- YCu<sub>3</sub>Ga<sub>2</sub>(10-10) slab [P6<sub>3</sub>/mmc, no. 194], 3.5 Å thick film: HISS (remark: doubtful: it includes the strain energy of another functional's geometry) surface energy per unit area 1.35 J/m²
- ScSbTe(1 0 0) slab [I4/mmm, no. 139], 8.3 Å thick film: PET-OMAD-S (machine-learned potential) surface energy per unit area 0.60 J/m²
- ScVAu<sub>4</sub>(1 0 1) slab [P4/mmm, no. 123], 12.8 Å thick film: PBEsol surface energy per unit area 1.88 J/m²
- InBP<sub>2</sub>(11-20) slab [R3m, no. 160], 7.3 Å thick film: PBEsol surface energy per unit area 0.19 J/m²
- Y2Cu2Ga [Immm], (100) surface, 6.2 Å film: r²SCAN surface energy per unit area 1.37 J/m²
- Ti<sub>2</sub>Ru<sub>3</sub>Ni<sub>2</sub>Al<sub>3</sub>(1 1 0) slab [P4mm, no. 99], 6.4 Å thick film: r²SCAN surface energy per unit area 2.26 J/m²
- Nb2V2C3 [C2/m], (110) surface, 8.7 Å film: HSE06 (remark: doubtful: it includes the strain energy of another functional's geometry) surface energy per unit area 3.25 J/m²
- UWC<sub>2</sub>(0 0 1) slab [Pnma, no. 62], 16.5 Å thick film: r²SCAN surface energy per unit area 3.15 J/m²
- RhAg2F8 [C2/m], (100) surface, 14.5 Å film: AM05 (remark: doubtful: it includes the strain energy of another functional's geometry) surface energy per unit area 0.19 J/m²
- Mg<sub>2</sub>Sc<sub>2</sub>Ag<sub>3</sub>(0001) slab [R-3m, no. 166], 7.1 Å thick film: PBEsol surface energy per unit area 0.78 J/m²
- FePtCu(1 1 0) slab [Imm2, no. 44], 8.6 Å thick film: HSE06 (remark: doubtful: it includes the strain energy of another functional's geometry) surface energy per unit area 1.56 J/m²
- B2 ScAg(1 1 0) slab [Pm-3m, no. 221], 14.4 Å thick film: PBEsol surface energy per unit area 1.28 J/m²
- Ti<sub>3</sub>Cu<sub>2</sub>(1 1 0) slab [I4/mmm, no. 139], 4.3 Å thick film: PET-MAD-S 1.6 (machine-learned potential) surface energy per unit area 1.88 J/m²
- RbBeF<sub>3</sub>(0 0 1) slab [P2<sub>1</sub>2<sub>1</sub>2<sub>1</sub>, no. 19], 18.8 Å thick film: LDA (remark: doubtful: it includes the strain energy of another functional's geometry) surface energy per unit area 0.37 J/m²
- W<sub>4</sub>AlSe<sub>8</sub>(0 0 1) slab [F-43m, no. 216], 10.1 Å thick film: PET-MAD-S 1.6 (machine-learned potential) surface energy per unit area 0.46 J/m²
- VIr<sub>5</sub>(1 0 0) slab [Cmmm, no. 65], 7.6 Å thick film: HISS (remark: doubtful: it includes the strain energy of another functional's geometry) surface energy per unit area 3.82 J/m²